Calculated properties

## K2ZnGeSe4 [I-42m]
DD-r²SCANH with spin-orbit coupling results
calculated energy band gap: 3.1 eV

## CsInO2 [Pbca]
hybrid DFT (HSE06) results
calculated energy band gap: 3.5 eV

## cubic LiTaCoIn [No. 216]
hybrid DFT (HSE06) results
calculated energy band gap: 1.4 eV

## monoclinic (NF3)(CF4) [No. 8]
HSE06+D3 results
calculated energy band gap: 9.4 eV

## cubic NaLa3O4 [No. 214], non-spin-polarized
DFT (r2SCAN) results
calculated energy band gap: 0.0 eV

## K4SnO4 [P-1]
GW (G0W0 from r²SCAN) results
calculated energy band gap: 5.0 eV

## titanite-type CaAlSiO4F
hybrid DFT (HSE06) results
calculated energy band gap: 7.3 eV

## rhombohedral Ba4YBi2TaO12 [No. 146]
hybrid DFT (HSE06) results
calculated energy band gap: 2.5 eV